First-principles data

anatase-phase TiO$_2$ with 4 F substituted for O and 1 Ti atom removed in a cell of 16 formula units, lowest-energy config. found, stress σ = 0, s.g. C2
functional: r²SCAN+rVV10
remark: not checked against measurements
shortest lattice constant: 3.791 Å
middle lattice constant: 3.791 Å
longest lattice constant: 9.436 Å
volume per formula unit: 33.90 Å³
largest displacement from an ideal site: 0.27 Å

RuCl₄(a) + SiH₃(a) → RuCl₃(a) + SiH₃Cl(a) on a Ru(0001) surface
functional: rev-vdW-DF2
remark: this method missed its lab check; only an estimate, as no saddle converged; a reactant or product has no intact minimum; further bonds break past the saddle
activation barrier from the separately adsorbed reactants: 1.39 eV

amorphous SiO2, reaction Si-O + H2 → Si-H + H-O of one molecule with one Si-O bond, at one 1.64 Å bond picked for a low product, with the attacked Si bonded to 4 O, and the leaving O to 2 Si at an angle of 157° to the bond, at the transition state
functional: r²SCAN+rVV10
remark: a learned potential made the glass
imaginary wavenumber with the rest of the glass held still: 908 cm-1
distance from the attacked Si to the leaving O: 1.99 Å
distance from the attacked Si to the molecule's attacking H: 1.59 Å
distance from the molecule's attacking H to the transferred H: 1.06 Å
distance from the leaving O to the transferred H: 1.17 Å

4H-silicon carbide, Fe incorporated on the C sublattice (FeC), substitutional site 2a, coordination number 4 with Si ligands, mean bond length at the site 1.89 Å
functional: r²SCAN
local moment on the Fe atom (charge +2, in its PAW sphere): 1.93 μB
local moment on the Fe atom (charge +1, in its PAW sphere): 1.19 μB

low-density non-crystalline InGaZnO$_4$ (mass density 4.75 g/cm³), Ga atom (bonded to 4 O; 3.85 Å from the defect) at an O vacancy holding one H (charge +1; as H on metal; the missing O was bonded to 2 In and 1 Ga; nearest metals Ga at 1.8 Å, In at 2.3 Å, In at 2.4 Å, Ga at 3.3 Å and Zn at 3.4 Å)
functional: r²SCAN
remark: not checked against measurements; a learned potential made the glass; without the cell's charged background, about 0.2 eV higher per unit of positive charge; with the core hole its sign may differ
initial-state Ga 1s binding-energy shift (relative to its element's mean in the defect-free film): 0.59 eV
initial-state Ga 1s binding-energy shift (relative to the same atom without the defect): 0.15 eV

adsorbed Rh(C$_2$H$_5$)F on Al/Rh-terminated RhAl(110)
functional: rev-vdW-DF2
net Bader charge on the adsorbate: -1.13 e
work function change on adsorption (one adsorbate per 1.01 nm²): -0.52 eV
highest harmonic wavenumber of the adsorbate: 3037 cm-1

ZnO, layered hexagonal structure, planar layers (constrained), ε$_{xx}$ = ε$_{yy}$ = +1% referred to the wurtzite phase's (0001) plane
functional: r²SCAN+rVV10
remark: the same calculation in HSE06 missed its lab check
computed band gap: 1.4 eV

gas-phase reaction ZrCp2Me2 + H2O → ZrCp2Me(OH) + CH4
functional: ωB97M(2)//PBE0-D3(BJ)
remark: not checked against measurements; the barrier from the reactants' complex may be much higher
activation enthalpy at 298 K (one step, from separated reactants): 22.7 kJ/mol

amorphous SiN:H containing 20 at.% hydrogen (modeled as Si$_{44}$N$_{62}$H$_{26}$), reaction Si-N + H2O → Si-OH + H-N of one molecule with one Si-N bond, a single typical 1.71 Å bond between the attacked Si (bound to 4 N) and the leaving N (bound to 3 Si, angles to the bond 111° and 131°)
functional: r²SCAN+rVV10
remark: this method missed its lab check on reaction energies; the glass is a bond-switching model; other bonds change too; the attacked bond doesn't fully break
reaction energy (from the free gas and the empty glass, negative if favourable): 1.02 eV

Si-decorated Σ3(111)/[1$\bar{1}$0] coherent twin GB in fcc-Rh, occupying Rh lattice sites, 5.33 solutes per nm²
functional: r²SCAN + Landauer transport
remark: this method missed its lab check on pure metals' clean boundaries; may not be converged
specific resistance added to the clean boundary's: 0.3 fΩ m²
specific resistance: 0.373 fΩ m²
mean electron reflection probability: 45.3 %
Landauer conductance per area: 1.213 ×10¹⁵ S/m²

zinc-blende SiGe, F at an interstitial site neighboring a vacant Ge site (F$_{\mathrm{i}}$–Vac$_{\mathrm{Ge}}$), ordered compound, not a random alloy, M$_{tot}$(q = +1) = 0 μB, M$_{tot}$(q = 0) = 1 μB
functional: HISS
remark: the same atoms are lower as another defect; one charge is never the lowest (negative U); other motions may carry the capture; such barriers missed their lab check, and real ones can be far lower
Marcus capture barrier (electron capture at charge +1): 1.01 eV

Mo(110)-(2×1) with 0.5 ML of O in threefold hollow sites, surface Mo atom (bonded to O and 10 Mo, and to C of the adsorbate; 1.0 Å below the adsorbate-free surface's top heavy atom) beside intact adsorbed tricarbonyl(2,3-dimethylbutadiene)ruthenium, adsorbed at a surface density of 0.89 × 10¹⁴ per cm²
functional: RPBE ΔSCF on r²SCAN+rVV10 geometries
remark: its lab check passed, but had no case like this; at best metastable, as a reacted form is lower
core-level Mo 3d5/2 binding energy (from the Fermi level, calibrated to one measured line): 228.21 eV
core-level Mo 3d5/2 binding-energy shift (relative to the substrate's own line): 0.32 eV